Computed values

ordered Ba0.5Sr0.5Ga [P-1], P-1 order with 67% unlike pairs by LDA (remark: doubtful: it includes the strain energy of another functional's geometry) => ΔE relative to the Cmcm configuration -3.183 meV per atom
tantalum niobium carbide Ta2NbC3 [I4/mmm] by PET-OMat-S (machine-learned potential) => ΔE relative to the Cmcm configuration -0.514 meV per atom
Rh-Cu-Ag compound Rh3Cu2Ag2 [I4/mmm] by PET-OMat-S (machine-learned potential) => ΔE relative to the Cmcm configuration -10.39 meV per atom